Simulation summary

With CAM-B3LYP, we obtain for ordered Sr0.5Ca0.5F2 (#166) a computed Eg (CAM-B3LYP) of 12.15 eV.